compound & symmetry & system & theory & average distance from the dopant site to its 3 nearest neighbors [Å] & volume change per atom [%] \\
\hline
silver iodate (AgIO$_{3}$) & P6$_{3}$, #173 & W substitutional on I, 16.7% W & r²SCAN & 1.777 & -5.183 \\